First-principles data

Formula & Space group & System & Theory & Remark & Result \\
\hline
monoclinic HfO2 & P21/c & Al on Hf's site next to Nb on Hf's site, charge -1, spin 1/2, about C1 symmetry, nucleus: O with 1 Nb at 2.03 Å and 2 Hf at 2.08 to 2.10 Å, 2.03 Å from the atom with the most spin & r2SCAN on HSE06 geometries & in a test radical the isotropic part was over 25% off the all-electron value & isotropic ¹⁷O hyperfine coupling a -0.31 MHz; axial ¹⁷O hyperfine coupling b (A∥ = a + 2b) -4.47 MHz \\
corundum (Al₂O₃) & - & complex formed by a germanium-for-aluminum substitution and a carbon-for-aluminum substitution, charge +1, spin 1/2, about C3 symmetry, nucleus: O with 4 Al at 1.84 to 1.97 Å, 2.57 Å from the atom with the most spin, mean of 3 alike & PBEsol on HSE06 geometries & - & isotropic ¹⁷O hyperfine coupling a -6.35 MHz; axial ¹⁷O hyperfine coupling b (A∥ = a + 2b) -2.78 MHz; quadrupole coupling eQVzz/h of ¹⁷O 2.33 MHz; net spin on the atom (in its Voronoi cell) 0.019 electrons \\